First-principles data

PBE against the same mixture run on Ba5 O10 Ta2 (C2), compare: mixture finished: energy above the competing phase assemblage with the Perdew-Burke-Ernzerhof functional = 29 meV per atom
PBE against the same mixture run on C1 La1 O1 (C2/m), compare: mixture finished: energy above the competing phase assemblage with the Perdew-Burke-Ernzerhof functional = 52 meV per atom